{"formula": "La5YSc2O12", "sg": "P1", "xc": "LDA", "remark": "doubtful: it includes the strain energy of another functional's geometry", "mixing energy relative to Y3ScO6 and La3ScO6 in the R-3 structure [meV/atom]": 7.466}